r2SCAN on HSE06 geometries run on ZnO, point defect Pt(Zn), charge +2, spin 1, about C3v symmetry, nucleus: Pt with 5 O at 2.00 to 2.03 Å, part of the defect and with the most spin (remark: transition-metal guests' couplings missed their lab check; the ground state is unsure; the orbital term is left out, and may be large; in a test radical the isotropic part was over 25% off the all-electron value) finished: anisotropic ¹⁹⁵Pt hyperfine coupling constant b (A∥ = a + 2b) = -238 MHz
DD-PBE0 on HSE06 geometries run on Si, point defect Pt(Si), charge -1, spin 1/2, about C1 symmetry, nucleus: Pt with 4 Si at 2.31 to 2.34 Å, part of the defect and with the most spin (remark: transition-metal guests' couplings missed their lab check; not the lowest state that a search found; the ground state is unsure; the orbital term is left out, and may be large) finished: anisotropic ¹⁹⁵Pt hyperfine coupling constant b (A∥ = a + 2b) = 242 MHz
r2SCAN on HSE06 geometries run on quartz (SiO₂) in P3₂21, point defect Pt(Si), charge 0, spin 1, about C2 symmetry, nucleus: Pt with 4 O at 1.87 to 1.89 Å, part of the defect and with the most spin (remark: transition-metal guests' couplings missed their lab check; the orbital term is left out, and may be large; in a test radical the isotropic part was over 25% off the all-electron value) finished: anisotropic ¹⁹⁵Pt hyperfine coupling constant b (A∥ = a + 2b) = 66.8 MHz